a PdPtCu(0001) slab (space group #164) was studied in RPBE (remark: on the Pt side of (0001), nearest to Pt), where its RPBE energy barrier for dissociative chemisorption of O₂(g) equals 0.61 eV, its RPBE transition-state energy for O₂ dissociation equals 0.61 eV and its E_ads(dissociated O₂, adjacent fragments, RPBE) equals -0.21 eV.